Calculated properties

When a (0001) slab of ilmenite-type magnesium metastannate (Mg termination above 3 O) is calculated with r2SCAN meta-GGA, the tensile surface stress averaged over directions is -2.4 N/m.
When Cu on Mg's site in Mg3Sb2 (P-3m1) (site 2d at 1/3 2/3 0.37, in the growth that favours it most) is calculated with r²SCAN+rVV10 with HSE06 band edges, the formation energy with Fermi level in mid gap is 0.61 eV.
When the (001) surface of LaCuMgSe3 (P21/m) (ending in Se over MgSe) is calculated with r2SCAN meta-GGA, the outer atoms move out from slab middle (Se) is 0.07 Å.
We ran DD-RSH-CAM on a W-on-Nb substitution (W(Nb)) in GeNb2O6 (Cc) (site 4a at 0.33 0.26 0.02) (remark: further charges may be stable) and found that its transition level above valence band (+1/0) is 2.09 eV and its transition level below conduction band (+1/0) is 0.99 eV.
We ran HSE06 hybrid DFT on interstitial H in BaNiO2 (Cmcm) (remark: further charges may be stable) and found that its transition level above valence band (+1/-1) is 1.37 eV and its transition level below conduction band (+1/-1) is 1.31 eV.
When CrTc2O8 (chromium technetium oxide) (C2/m) is calculated with r²SCAN+rVV10, the exfoliation energy is 25.1 meV/Å², the exfoliation energy is 60 meV/atom, the layer states at Fermi level is 0.17 per eV per atom, the layer work function is 5.70 eV and the layer thickness between outermost nuclei is 6.50 Å.
When the (0001) surface of TiNb3S6 (P6322) (ending in half a plane of Ti over 3 S) is calculated with r2SCAN meta-GGA, the outer atoms move out from slab middle (Ti) is -0.21 Å.
We ran HSE06 hybrid DFT on interstitial Au (Au(i)) diffusion in wurtzite gallium mononitride (charge state +1) and found that its migration barrier (within the (0 0 1) plane) is 1.11 eV.
When a (010) slab of Sr5Ga6O14 (strontium gallium oxide) (P2_1/c) (half a plane of Sr2Ga2O4 termination above O) is calculated with r2SCAN meta-GGA, the surface energy is 0.99 J/m2.
When a (010) slab of InAsO4·H2O (P-1) (O termination above H, from the bulk band edges) is calculated with HSE06 hybrid DFT, the electron affinity is 3.92 eV.
We ran r²SCAN+rVV10 on Ba(OH)I·4H2O (P-1) and found that its exfoliation energy is 30.7 meV/Å², its exfoliation energy is 46 meV/atom and its exfoliation energy without relaxing the layer is 53.2 meV/Å².
When 2H-BaNiO3 (P63/mmc) is calculated with r2SCAN meta-GGA, the energy of formation is -1.96 eV/atom.